Crystal	Symmetry	Case	Method	Calculated smallest direct gap [eV]
Ag$_{2}$GeTe$_{3}$	Imm2, no. 44	(100) face, 8.9 Å film	HSE06	1.043